DFT results

formula & symmetry & case & theory & remark & result & lab value \\
\hline
SiO$_{2}$ & #12 & Pd-on-Si substitution (PdSi) (site 1 of 2), 1 of 12 replaced & SevenNet-0 (machine-learned potential) & - & ΔE$_{sub}$ 10.24 eV & - \\
AlGa$_{5}$NP$_{5}$ & #6 & Zn-on-Ga substitution (ZnGa) (site 4 of 5), 1 of 10 replaced & SOGGA & doubtful: it includes the strain energy of another functional's geometry & ΔE$_{sub}$ 1.00 eV & - \\
Mg-Y-Ga compound MgY$_{2}$Ga$_{2}$ & #127 & neutral vacancy on the Mg sublattice (VMg), 30-atom simulation cell, with respect to the elemental phases & SG4 & doubtful: it includes the strain energy of another functional's geometry & formation enthalpy 2.23 eV & - \\
BaTiO3 & Amm2 & In substituting for Ti, 1 in 8 & HSE06 & - & calculated largest gap near E$_{F}$ 3.745 eV; calculated electronic gap between occupied and empty levels 0.000 eV; maximum local spin moment 0.109 Bohr magnetons & undoped BaTiO3 (tetragonal, P4mm): band gap 3.3 eV \\
Pt-Zn compound Pt$_{3}$Zn$_{2}$ & #166 & (0001) surface plane, 10.6 Å thick film & r2SCAN & - & DOS within ~0.2 eV of E$_{F}$ 0.477 states/eV per atom & - \\
Ca-Cu-Bi compound CaCuBi & #62 & (010) surface plane, 6.9 Å thick film & SevenNet-0 (machine-learned potential) & - & surface energy per unit area 0.53 J/m^2 & - \\
Sr6Sn2O & P21/c & neutral Sr vacancy (site 2 of 3), 36-atom cell, from the pure elements & r2SCAN & doubtful & formation enthalpy 0.59 eV & - \\
BiSnAg$_{8}$Ba$_{4}$As$_{6}$ & #121 & - & PBEsol & - & Ba$_{2}$Ag$_{4}$BiAs$_{3}$–Ba$_{2}$Ag$_{4}$SnAs$_{3}$ mixing energy (P$\bar{4}$m2 endmembers as reference) 1.210 meV per atom & - \\